Task: estimate the r2SCAN+rVV10 shifted to the HSE06 gap result for Tl3NpCl6 (P21/c).
Answer: n(0) 1.90, ε_inf 3.62, real refractive index (589 nm) 1.95, Δn(λ → ∞) 0.055, Δn(589 nm) 0.064 and Abbe coefficient 26